DFT results

* W substituting for Al at the Σ5 (210)[001] symmetric tilt grain boundary in NiAl with the CsCl structure, solute coverage of one atom per 0.73 nm²: RPBE (remark: not checked against measurements) Rice-Wang change in work of separation per solute atom, solute left in its as-cleaved position (negative if embrittling) 1.02 eV
* elementary step CH3CH(CH3)OH* → CH3C(CH3)OH* + H* on CO-covered Ir(111) with 7.8 preadsorbed CO per nm², 1.03 nm² of surface per periodic cell: rev-vdW-DF2 (remark: this method missed its lab check on clean surfaces' barriers; the layer rearranges into a higher form than its reference, and a lower one may exist; the barrier may be too high, as the path starts above the reactants' lowest state; the barrier may be too low, as DFT didn't follow the whole path) Ea from the adsorbed reactant 0.69 eV
* the reaction Co(tmeda)Cl2* → CoCl2* + tmeda* on Co/Si-terminated CoSi(100) precovered with 10.2 H per nm², 1.56 nm² cell, tmeda: tetramethylethylenediamine: harmonic transition-state theory on RPBE//rev-vdW-DF2 (remark: the barrier may be too high, as the path starts above the reactants' lowest state; only an estimate, as no saddle converged; may be too fast, as any rise to the separated fragments isn't counted) log10 of the reactive sticking coefficient at 300 °C, neglecting site blocking by the layer -21.8
* 4H-SiC, fluorine interstitial next to a substitutional germanium impurity at the silicon site (F_i–Ge_Si), 4H polytype, charge -1, on the Si site with 4 C at 1.88 to 1.89 Å, atom: Ge with 4 C at 1.96 to 1.98 Å, part of the defect: r²SCAN ground-state q_Bader(Ge) 1.49 e